{"compound": "gittinsite (CaZrSi2O7)", "system": "Ge(Si) center, 1 in 6", "method": "HSE06", "computed widest gap near the Fermi level [eV]": 6.612, "computed gap between filled and empty levels [eV]": 6.612}